Calculated properties

Formula & Space group & Case & Functional & Remark & Result \\
\hline
L10 CuNi & #123 & (110)-oriented surface, 7.1 Å film & r²SCAN & doubtful & density of states within about 0.2 eV of the Fermi level 1.226 states/eV per atom \\
LiInO & #123 & (110)-oriented surface, 10.4 Å film & DFT-LDA & - & density of states within about 0.2 eV of the Fermi level 0.176 states/eV per atom \\
MoRe & R-3m & (10-10) surface, 6.4 Å film & GGA-PBE & - & density of states within about 0.2 eV of the Fermi level 1.145 states/eV per atom \\
Ti & - & (0001) slab, about 9 Å thick, with Ta for the outermost Ti & GGA-PBE & - & density of states within about 0.2 eV of the Fermi level 1.795 states/eV per atom \\
theta-Al2Cu & I4/mcm & (100) surface, 6.0 Å film & GGA-PBEsol & doubtful & density of states within about 0.2 eV of the Fermi level 0.454 states/eV per atom \\
WMo2 & Fmmm & (001) surface, 6.7 Å film & GGA-PBE & - & density of states within about 0.2 eV of the Fermi level 0.989 states/eV per atom \\
Pb$_2$CGe & #160 & - & GGA-PBEsol & - & density of states within about 0.2 eV of the Fermi level 0.271 states/eV per atom; mean Fermi velocity 5.528 10⁵ m/s \\
TiTaCAl & #160 & (11$\bar{2}$0)-oriented surface, 7.7 Å film & optB88-vdW & - & density of states within about 0.2 eV of the Fermi level 0.622 states/eV per atom \\